{"formula": "tetragonal ordered AlP0.8Sb0.2", "sg": "I-4, no. 82", "case": "(100) facet, 4.4 Å film", "xc": "HSE06 hybrid DFT", "ionization energy [eV]": 5.4}